Calculated properties

| Crystal | Space group | Case | Theory | Result | observed |
|---|---|---|---|---|---|
| monoclinic Ba2Ca2Au4As3P | Cm, monoclinic | 2 GPa | DFT-PBEsol | lowest zone-center optical phonon frequency (negative if imaginary) 45.56 1/cm | - |
| monoclinic Sr5MgS6 | C2/m, monoclinic | - | DFT-PBEsol | lowest zone-center optical phonon frequency (negative if imaginary) 96.40 1/cm; ⟨ε∞⟩ 5.025; long-wavelength refractive index n∞ averaged over polarisation directions 2.242 | - |
| Ca2Zn4AlGa3 | C222 | - | DFT-r2SCAN | formation enthalpy -0.36 eV per atom | - |
| rhombohedral Cd2Mg4S5Se | R3m, rhombohedral | - | PBE0 | theoretical band gap Eg 3.63 eV | - |
| gold | - | - | PET-OMAD-S (machine-learned potential) | compression modulus 161 GPa | bulk modulus = 172 GPa |
| orthorhombic Zn2PtO4 | Cmmm, orthorhombic | - | MACE-MPA-0 (machine-learned potential) | volume 11.9 Å3/atom | - |
| ZrTiSi | I4/mmm | - | SCAN | density of states within about 0.2 eV of the Fermi energy 0.917 states/eV per atom | - |
| rhombohedral ZrTaC2 | R-3m, rhombohedral | - | DFT-r2SCAN | bulk resistivity at room temperature 17.7 μΩ cm | - |